When Mg2P2O7 (monoclinic, P21/c) is measured, the density is 3.058 g/cm³. Within GGA-PBEsol, beta-Mg2P2O7 (C2/m) is found to have a mass per unit volume of 3.147 g/cm³, an avg. NN distance r_NN of 1.629 angstrom, a unit-cell parameter a of 6.447 angstrom, a lattice parameter b of 8.302 angstrom, a cell parameter along the c axis of 4.511 angstrom and a cell angle beta (conventional cell) of 103.4 deg.
Sn2Cu2AgAu2 (C2/m) was studied in r²SCAN (remark: doubtful), where its DOS within ~0.2 eV of E_F equals 0.306 states/eV per atom.
Within HSE, Sn3BaS4 (Cmmm) (lattice fixed to that of BaPb3S4) is found to have a computed bandgap of 0.59 eV.
GaMn2Nb (Fm-3m) (AFM stacking of FM (111) layers) was studied in GGA-PBEsol, where its mass per unit volume equals 8.829 g/cm³ and its avg. NN distance r_NN equals 2.553 angstrom.
Within HSE, Cd2Mg2TeSe3 (P1) is found to have a cell volume per atom of 29.2 Å³ per atom.
Within r²SCAN, In2Ga3As3Sb2 (R3m) (+1.5% uniaxial strain along [0001]) is found to have an average strain perpendicular to the loading direction of -0.308 %.
Within MVS, Bi2MgN (P63/mmc) (remark: doubtful) is found to have a DOS within ~0.2 eV of E_F of 0.382 states/eV per atom.
Within HSE, AuCuY2Mg3 (C2) (C2 ordered phase) (remark: doubtful: it includes the strain energy of another functional's geometry) is found to have a formation energy per atom of -0.33 eV/atom.